Calculated properties

Formula; Space group; Case; Method; Remark; ΔEf [eV]
W2Ta3TiN6; P3m1; neutral W vacancy defect (site 1 of 2), 48-atom cell, from the pure elements; PBEsol; -; -1.4
Pb4S3Se; R-3m; neutral antisite Se on the S sublattice (site 2 of 2), 32-atom cell, from the pure elements; rVV10; doubtful: it includes the strain energy of another functional's geometry; 0.3